With DFT (r2SCAN), we obtain for MgCuPI (P4/mmm) (in the unit cell of MgCuPBr) a density of states within about 0.2 eV of the Fermi energy of 0.530 states/eV per atom.